First-principles data

| Compound | Symmetry | System | Functional | Lattice strain Δd/d0 of the (0001) planes [%] |
|---|---|---|---|---|
| GeBi₂Sb₂Te₇ | No. 164 | -3.6% biaxial strain in the (0001) plane | rev-vdW-DF2 | 4.050 |
| ordered Si₀.₅Sn₀.₅ | No. 156 | -1% biaxial strain in the (0001) plane | DFT (PBE) | 0.388 |
| CuPt-type In₀.₅Ga₀.₅As | - | -1% biaxial strain in the (0001) plane | DFT (PBEsol) | 0.579 |
| In2GaAlSb4 | R3m | +3% biaxial strain in the (0001) plane | DFT (PBEsol) | -1.750 |